When the wet-etch step in which HF and H3O⁺ in water jointly break the Ge-O bond of the GeO2 cluster model Ge(OH)F2-OGe(OH)3 (1 M pre-complexed etchant, +3 explicit H2O, associative route) is calculated with ωB97M-V/C-PCM//B3LYP-D4 (remark: this method missed its lab check), the Gibbs energy barrier at 25 °C (largest rise from the reactants or any minimum reached first, even off the path) is 56.2 kJ/mol and the log10 of the Eyring rate per bond in s⁻¹ (25 °C, 1 mol/L of preassociated etchant) is 2.9.
When bond scission in adsorbed NCCN to give 2 CN* on Mo(110) is calculated with r2SCAN+rVV10//rev-vdW-DF2 (remark: not checked against measurements), the reaction energy (each species adsorbed separately) is -1.12 eV.